First-principles data

silicon, tantalum interstitial defect, net spin 3 μB at charge +2 and 2 μB at charge +1 | DD-r2SCAN + one-dimensional multiphonon theory with HSE06 coupling (remark: the spin is unsure; other routes probably dominate; such values missed their lab check badly, and real capture can be far faster) | direct multiphonon capture cross-section at 300 K (hole capture at charge +1) 3.6e-18 cm²
clean a-InGaZnO4 slab, O atom (bonded to C and Si, and to Zn of the surface) of intact adsorbed Si(OEt)4, coverage 0.86 per nm² | PBEsol ΔSCF on r2SCAN+rVV10 geometries (remark: not checked against measurements; one small patch, and a learned potential made the glass; at best metastable, as a reacted form is lower) | core-level O 1s binding-energy shift (relative to O bonded to C and Si in gaseous Si(OEt)4) 0.59 eV
hexafluorobutadiene adsorbed on fluorinated monoclinic HfO2(-111), with 18.3 F per nm², coverage 0.76 per nm², intact | r2SCAN+rVV10 (remark: the surface is metastable, as it has a lower form) | deformation energy of the surface 0.10 eV | deformation energy of the adsorbate 0.03 eV | interaction energy of the deformed adsorbate and surface -0.78 eV | nonlocal dispersion term of the adsorption energy -0.41 eV
thermal ALD of Ni2Si on Ni-terminated δ-Ni2Si(100) (axes b < a < c) from Ni(CH2CHCH2)Cp, then SiHCl3, then H2, doses: 10 Pa for 2 s then 100 Pa for 10 s then 100 Pa for 10 s, with 5 s purges | a mean-field microkinetic model on RPBE//rev-vdW-DF2 (worse than guessing on published processes) (remark: this model missed its lab check; growth from the precursor alone may be false; the precursor already loosens a ligand as it lands; the model has no sink for the precursor's carbon, so any that stays limits growth; some by-products' volatility is assumed; a dose's limit may be the assumed depth at some temperatures) | lowest temperature of the ALD window (scanned from 50 to 400 °C) 100 °C
BCl3* on Mo(111) | detailed balance with unit sticking on RPBE//rev-vdW-DF2 (remark: the same calculation in rev-vdW-DF2 missed its lab check on binding energies) | log10 of the desorption rate constant in s⁻¹ (200 °C) 0.3 | log10 of the desorption rate constant in s⁻¹ (300 °C) 3.0 | log10 of the desorption rate constant in s⁻¹ (400 °C) 4.9
near-interface V_O at the cation-terminated In0.5Ga0.5As(001)/Al2O3 interface, 0.8 Å into the amorphous Al2O3 from interface 2, the lower cation-terminated (001) face of In0.5Ga0.5As against Al2O3, at a site bonded to 1 Al + 1 Ga + 1 In | HSE06 hybrid DFT (remark: one site in one model) | net spin moment (charge state -2) 0.00 μB | shortest distance across the vacancy, Al-In (charge state -2) 2.71 Å
bare tungsten(110), reaction HfCp(NMe2)3 → C11H22HfN3* + H* (by C-H scission; HfCp(NMe2)3 = (cyclopentadienyl)tris(dimethylamido)hafnium) at a full inhibitor layer of methanethiol (bound by MeSH → CH3S* + ½ H2; 8.1 per nm²), 1.48 nm² cell | r2SCAN+rVV10 | Bader charge of the reacting W atom at the transition state 0.25 e | Bader charge of the reacting C atom at the transition state 0.42 e | Bader charge of the reacting H atom at the transition state -0.27 e
a shorted capacitor of wurtzite Al0.67Sc0.33N (0001) between Zr(0001) electrodes, 8 cation planes thick, ordered alloy with zigzag chains of the rarer cation, hcp Zr strained to fit the film, single domain, at the interface that the polarization points toward | r2SCAN+rVV10 (remark: not checked against measurements; an interface reacted) | areal density of contacts from the film's Sc to the electrode's Zr 10.9 per nm² | shortest length of contacts from the film's Sc to the electrode's Zr 3.21 Å | mean length of contacts from the film's Sc to the electrode's Zr 3.23 Å